DFT results

According to PET-OMAD-S+D3(BJ) (machine-learned potential), Sb4Se3SI4 (Pm) (+2% uniaxial strain along [100], other dimensions held) has a strain-induced change in total energy of 1.515 meV atom⁻¹ and a stress along the uniaxial loading direction (positive for tension) of 0.846 GPa.